Calculated properties

Within hybrid DFT (HSE06), an interstitial tungsten atom (W<sub>i</sub>) in zinc-blende GaAs (F-43m) (charge +1, spin 1/2, about C3v symmetry, nucleus: Ga with 4 As at 2.37 to 2.48 Å and 1 W at 2.74 Å, 2.74 Å from the atom with the most spin) (remark: the isotropic part lacks core polarization) is found to have a smallest-magnitude principal value of the ⁶⁹Ga hyperfine tensor of -117 MHz, a gallium-69 hyperfine parameter along the principal axis of second-strongest coupling of -124 MHz and a largest-magnitude principal value of the ⁶⁹Ga hyperfine tensor of -124 MHz. Within hybrid DFT (HSE06), the aluminum–zinc complex (Al<sub>Ga</sub>–Zn<sub>Ga</sub>) in wurtzite GaN (P6<sub>3</sub>mc) (charge 0, spin 1/2, about C1 symmetry, nucleus: Ga with 4 N at 1.95 Å, 5.04 Å from the atom with the most spin) (remark: the isotropic part lacks core polarization) is found to have a smallest-magnitude principal value of the ⁶⁹Ga hyperfine tensor of -10.8 MHz, a gallium-69 hyperfine parameter along the principal axis of second-strongest coupling of -18.9 MHz and a largest-magnitude principal value of the ⁶⁹Ga hyperfine tensor of -19.0 MHz. The nitrogen–nitrogen complex (N<sub>O</sub>–N<sub>O</sub>) in InGaZnO<sub>4</sub> (P2/m) (Ga and Zn ordered in rows, charge -1, spin 1/2, on the O site with 2 Ga and 2 Zn at a mean 2.03 Å and the O site with 2 Ga and 2 Zn at a mean 2.03 Å, about C1 symmetry, nucleus: Ga with 4 O at 1.87 to 2.19 Å and 1 N at 1.91 Å, 1.91 Å from the atom with the most spin) was studied in hybrid DFT (HSE06) (remark: the isotropic part lacks core polarization), where its smallest-magnitude principal value of the ⁶⁹Ga hyperfine tensor equals -125 MHz, its gallium-69 hyperfine parameter along the principal axis of second-strongest coupling equals -129 MHz and its largest-magnitude principal value of the ⁶⁹Ga hyperfine tensor equals -131 MHz. Within hybrid DFT (HSE06), the calcium–silicon complex (Ca<sub>Ga</sub>–Si<sub>Ga</sub>) in β-Ga<sub>2</sub>O<sub>3</sub> (C2/m) (charge +1, spin 1/2, on the Ga site with 4 O at a mean 1.84 Å and the Ga site with 6 O at a mean 2.00 Å, about C1 symmetry, nucleus: Ga with 4 O at 1.83 to 1.87 Å, 4.28 Å from the atom with the most spin) (remark: the isotropic part lacks core polarization) is found to have a smallest-magnitude principal value of the ⁶⁹Ga hyperfine tensor of -3.86 MHz, a gallium-69 hyperfine parameter along the principal axis of second-strongest coupling of -7.67 MHz and a largest-magnitude principal value of the ⁶⁹Ga hyperfine tensor of -8.16 MHz. The cadmium–zinc complex (Cd<sub>Ga</sub>–Zn<sub>Ga</sub>) in 3C-GaP (charge -1, spin 1/2, about Cs symmetry, nucleus: Ga with 4 P at 2.31 to 2.37 Å, 2.31 Å from the atom with the most spin, mean of 2 alike) was studied in hybrid DFT (HSE06) (remark: the isotropic part lacks core polarization), where its smallest-magnitude principal value of the ⁶⁹Ga hyperfine tensor equals -44.5 MHz, its gallium-69 hyperfine parameter along the principal axis of second-strongest coupling equals -44.7 MHz and its largest-magnitude principal value of the ⁶⁹Ga hyperfine tensor equals -47.7 MHz.